First-principles data

[TPSS] CuH (P63mc), +2.4% biaxial strain in the (0001) plane, other dimensions held: hole effective mass (harmonic mean over directions) = 0.511 m_e
[TASK] orthorhombic FePdMn4 (Amm2): DOS within ~0.2 eV of E_F = 0.547 states/eV per atom, degree of spin polarisation around E_F = -42.89 %, max. atomic spin moment m_s = 3.636 Bohr magnetons
[MACE-MPA-0 (machine-learned potential)] tetragonal ditantalum silicide (I4/mcm), under uniaxial strain of +2.4% in the [110] direction: cell volume per atom = 16.3 A^3/atom
[r2SCAN meta-GGA] rhombohedral Pb7S3SeTe3 (R3m), (10-10)-plane biaxial strain: -4.5%: calculated bandgap = 0.19 eV
[v2-sregTM] η-Sn4Au (Ccce): DOS within ~0.2 eV of E_F = 0.434 states/eV per atom
[HSE06+D3(BJ)] tetragonal Ta4Sn4TeSe3 (I4mm), (001)-plane biaxial strain: +2% (remark: doubtful): strain-induced change in total energy = 8.817 meV per atom
[DFT-LDA] tetragonal Ga3Co4Cr (P4/mmm): magnetic moment per atom = 0.40 μB per atom [experiment: CoCr0.25Ga0.75 (alloy): saturation moment per atom = 0.35 μB (0 K, quenched, bulk magnetic measurements)]
[DFT (PBEsol)] monoclinic ScYO4 (Cm), (001)-plane biaxial strain: +0.5%: calculated bandgap = 3.48 eV
[AM05] rhombohedral Sc4Sr2BaO9 (R-3m) (remark: doubtful: it includes the strain energy of another functional's geometry): E_f = -3.21 eV per atom
[r2SCAN meta-GGA] rhombohedral BiGaCdSe (R3m): ρ_calc = 6.412 g cm⁻³, mean distance to the closest neighbouring atom = 2.593 angstrom, a = 4.417 angstrom, c-axis length = 21.62 angstrom, average of the 4 shortest interatomic distances from the Bi site = 2.753 angstrom
[MS0] Pb3SrTa2Se9 (P-3m1): calculated bandgap = 0.38 eV
[r2SCAN meta-GGA] In8As7Sb (R3), +3% uniaxial strain along [11-20]: cell volume per atom = 27.2 A^3/atom
[PET-OMat-S (machine-learned potential)] cubic aluminium antimonide: B_0 = 49 GPa [experiment: bulk modulus = 59.4 GPa (300 K)]
[DFT (PBEsol)] Zr3Sn3Ta2N2 (Fmmm): B_0 = 139 GPa
[DFT (PBEsol)] Ta3NbRu4 (I4/mmm), +1.6% uniaxial strain along [110], other dimensions held: DOS within ~0.2 eV of E_F = 0.838 states/eV per atom, strain-induced change in total energy = 5.099 meV per atom, uniaxial stress σ (positive in tension) = 6.672 GPa
[PET-OMat-S (machine-learned potential)] trigonal Mo2Zr4C3 (P3m1): B_0 = 159 GPa